Computed values

compound & space group & case & theory & remark & result \\
\hline
MnAgZnIn & P4mm & - & r2SCAN+SOC & - & maximum site-projected spin moment 3.723 μ_B; magnitude of the largest atomic orbital magnetic moment 0.006 μ_B \\
Mo2Nb2SSe7 & P3m1 & - & GFN1-xTB (tight binding) & doubtful: it relaxed to a cell whose proportions differ from the given one's by over 8% & volume 18.5 Å³/atom \\
InHg2KSe4 & I222 & - & evGW0@r2SCAN & - & calculated direct gap Eg,dir 2.932 eV \\
GaAl3P2Bi2 & R3m & (0001)-plane biaxial strain: -1.5% & r²SCAN & - & ΔE vs. the undeformed cell 4.929 meV atom⁻¹; average in-plane stress (tensile positive) -2.081 GPa \\